PtNi3, film, in (111) orientation,, ≈8-Å-thick layer
functional: DFT (PBE)
lattice parameter a: 5.167 Å
mean nearest-neighbour (NN) spacing: 2.543 Å
geometric thickness (center to center of the outermost atoms): 6.344 Å

ordered Ga0.25Al0.75Sb (R3m, no. 160), Si_Sb (site 1 of 4), 1 of 16 replaced
functional: r2SCAN meta-GGA
lattice parameter a: 4.336 Å
lattice parameter c: 42.66 Å
average of the 4 shortest interatomic distances from the doping site: 2.465 Å
ΔV/V (per-atom volumes): -1.589 %